Simulation summary

According to LAK on r2SCAN geometries, an In atom (neighbours O at 2.09, 2.17, 2.20, 2.23 and 2.56 Å; nearest metal Ga at 2.95 Å; 1.97 Å from the defect) at an O vacancy (charge +1; the missing O was bonded to 2 In and 1 Ga; nearest metals In at 2.0 Å, Ga at 2.0 Å, In at 2.7 Å, Ga at 2.9 Å and Zn at 3.3 Å) in amorphous InGaZnO4 of low density (5.53 g/cm³) (remark: a learned potential made the glass; this form is never the stable one in HSE06) has a spin-up minus spin-down s-electron count in the atomic PAW sphere of 0.052 electrons, a np↑ − np↓ within the atomic PAW sphere of 0.062 electrons and a spin-up minus spin-down d occupation in the atom's PAW sphere of 0.012 electrons.